When tetrakis(dimethylamido)hafnium adsorbed on a full inhibitor layer of CF3COOH (bound by CF3COOH + NH2* → C2O2F3* + NH3; 3.4 per nm²), less one molecule per cell, on a-Si<sub>3</sub>N<sub>4</sub> with 4.3 NH<sub>2</sub>/nm² and 4.3 NH/nm² (simulation cell cross-section 1.16 nm²) is calculated with r2SCAN+rVV10 (remark: not checked against measurements; one patch of a glass that a learned potential made; the slab has a lower form), the molecular adsorption energy (negative if bound) is -0.80 eV. We ran r2SCAN on a substitutional aluminum dopant paired with a substitutional boron dopant in diamond cubic Si (charge -1, C3v symmetry, local vibrational mode: the only one, 2-fold degenerate) (remark: a nearby empty level may soften the modes too much) and found that its ν<sub>harm</sub> is 643 cm^-1, its harmonic vibrational frequency (64-site supercell, single k-point) is 627 cm^-1 and its harmonic vibrational frequency with the defect's ¹¹B replaced by ¹⁰B is 668 cm^-1. When the reaction SiIN(C(CH3)(NCH(CH3)2))(CH(CH3)2)* → iPr-amd* + SiI* on Ni/Si-terminated NiSi(111) (iPr-amd: N,N'-diisopropylacetamidinate) is calculated with rev-vdW-DF2 (remark: not checked against measurements; the surface itself rearranges), the energy change of the surface reaction, each species adsorbed on its own is -0.85 eV. When the gas-phase reaction Si(CF3)4 → Si(CF3)3 + CF3 is calculated with a collision-limit estimate on r2SCAN-D4//PBE0-D3(BJ) (remark: not checked against measurements), the upper limit of log10 k∞ (k∞ in s⁻¹) at 200 °C is -14.3, the upper limit of log10 k∞ (k∞ in s⁻¹) at 300 °C is -8.2 and the upper limit of log10 k∞ (k∞ in s⁻¹) at 400 °C is -3.9. We ran LAK on SrNi<sub>2</sub>Sb<sub>2</sub> [I4/mmm] (r²SCAN geometry) and found that its ⟨v<sub>F</sub>⟩ is 6.45 ×10⁵ m/s. When interstitial O in Cu2Al3 [P-3m1] is calculated with RPBE (remark: not checked against measurements), the ΔE<sub>f</sub> relative to the most stable O site (Cu-rich limit set by E<sub>f</sub> = 0 for a native defect) is 0.83 eV, the ΔE<sub>f</sub> relative to the most stable O site (Al-rich limit set by E<sub>f</sub> = 0 for a native defect) is 1.15 eV and the formation energy relative to the most stable O site, at the midpoint of the chemical potential range is 0.99 eV. When C_N at the 180° (10-10) domain wall in wurtzite AlN (zigzag wall with the IDB* structure, biaxial strain ⊥ c = -2%, q = -1, wall area 92 Å²/defect, wall planarity enforced during motion) is calculated with PBEsol on r2SCAN+rVV10 geometries (remark: not checked against measurements; uncorrected for its images' field, which can attract the wall), the energy barrier for the domain wall to step through the defect in the easier direction is 3.342 eV, the barrier to the wall stepping through the defect in the less favorable direction is 3.495 eV, the overall migration barrier of the domain wall past the defect in the easier direction is 3.627 eV and the overall barrier to wall passage through the defect, higher-barrier direction is 3.645 eV. When the gas-phase reaction SnCl4(PMe3) → SnCl4 + PMe3 is calculated with a collision-limit estimate on PBE0-D3(BJ) (remark: not checked against measurements), the upper limit of log10 k∞ (k∞ in s⁻¹) at 200 °C is 7.7, the upper limit of log10 k∞ (k∞ in s⁻¹) at 300 °C is 9.5 and the upper limit of log10 k∞ (k∞ in s⁻¹) at 400 °C is 10.8. We ran HSE06-D3//r2SCAN+rVV10 on GaEt3 adsorbed on bare InP(110) (adsorbed as the whole molecule, 0.68 per square nanometre) (remark: the same calculation in r2SCAN+rVV10 missed its lab check) and found that its adsorption energy, negative when adsorption is favourable is -1.71 eV. We ran PBE0-D3(BJ)/SMD//B3LYP-D4 on the aqueous cleavage of the Si-N bond of SiF3-N(SiH3)2 (a cluster model of silicon nitride) by water (helped by HF) (3 further explicit waters, etchant at 1 mol/L, associative path) (remark: this method missed its lab check; a structure keeps a stray imaginary mode) and found that its G(INT3, adduct) − G(separated reactants) at 25 °C is -17.0 kJ/mol. We ran r2SCAN-D4//ωB97X-D3(BJ) on gaseous PCl2(NEt2) (name: dichloro(diethylamino)phosphine) (remark: not checked against measurements) and found that its ionization energy without geometry relaxation is 8.75 eV, its EA (adiabatic) is 0.98 eV and its anion vertical detachment energy is 2.97 eV. We ran r2SCAN with semicore states on a Ga atom (bonded to 5 O at 1.90 to 2.01 Å) in amorphous In-Ga-Zn-O (In:Ga:Zn = 4:2:3) (defect-free, melt-quenched sample 1) (remark: such values missed their lab check; a learned potential made the glass) and found that its ⁷¹Ga C_Q is 23.0 MHz. We ran r2SCAN on LiTaO3 [R3c] (LiNbO3-type structure, in tension along [2-1-13], other stresses relaxed) and found that its Ta-O bond length (most elongated bond of this type) under a tensile strain of 10% is 2.497 Å. We ran HSE06 on H_i near the Al<sub>2</sub>O<sub>3</sub>/GaN(0001) interface (N-face (000-1) GaN/amorphous Al<sub>2</sub>O<sub>3</sub> interface 2, 4.6 Å on the a-Al<sub>2</sub>O<sub>3</sub> side, bonded to 1 O in charge state +1, to 1 Al in charge state -1) (remark: one site in one model; one charge is only metastable; its depth differs with its charge; this method missed its lab check) and found that its ε(+1/0) − E<sub>VBM</sub>, GaN is 4.62 eV, its thermodynamic transition level (+1/0), energy below the conduction band edge of GaN is -1.41 eV, its +1/0 trap level above the valence band edge of amorphous Al<sub>2</sub>O<sub>3</sub> is 5.58 eV and its thermodynamic transition level (+1/0), energy below the conduction band minimum of amorphous Al<sub>2</sub>O<sub>3</sub> is -0.14 eV. We ran r2SCAN with HSE06 band edges on Mo on Ti's site in rutile TiO2 [P42/mnm] and found that its 0–0 transition energy for hole capture starting from charge state +1 is 2.25 eV, its structural relaxation energy after a defect of charge +1 captures a hole is 0.96 eV, its mean phonon energy of the q → q + 1 hole-capture transition with q = +1 is 76 meV, its lower bound on the Huang–Rhys factor S for hole capture in charge state +1 is 12.7, its classical energy barrier for hole capture by multiphonon emission at charge +1 is 0.43 eV and its 300 K emission peak width (FWHM) for capture of a VBM hole by the +1 charge state is 0.67 eV. We ran PBEsol ΔSCF on r2SCAN+rVV10 geometries on a C atom (bonded to 3 H and C) of intact adsorbed Si(nPr)(OMe)3 on hydroxylated m-HfO<sub>2</sub>(-111) slab with 2.3 singly coordinated and 2.3 bridge-bonded OH groups per nm² of surface (adsorbate coverage of 0.76 per nm²) (remark: its lab check passed, but had no case like this) and found that its BE(C 1s) relative to E<sub>vac</sub> of the surface prior to adsorption (single-line experimental calibration) is 289.79 eV.